Calculated properties

Formula	System	Theory	Remark	O 1s core ionization energy (relative to the vacuum level of the surface with no adsorbate, calibrated using one experimental peak) [eV]	O 1s CLS relative to the substrate component [eV]	Initial-state contribution to the substrate-referenced oxygen 1s binding-energy shift [eV]	Final-state contribution to the O 1s core-level shift relative to the substrate peak [eV]
α-cristobalite SiO₂(101) slab with single (Q3) silanols at a coverage of 4.9 nm⁻²	surface O atom (bonded to H and Si, and to Ta of the adsorbate; donating an H bond to O; 0.1 Å below the adsorbate-free surface's top heavy atom) beside the adsorbed product of the step O-H* + TaCl5 → O-TaCl4* + HCl, coverage 0.61 per nm²	r²SCAN ΔSCF on r²SCAN+rVV10 geometries	its lab check passed, but had no case like this; the product may have lower forms	539.33	1.35	1.39	-0.04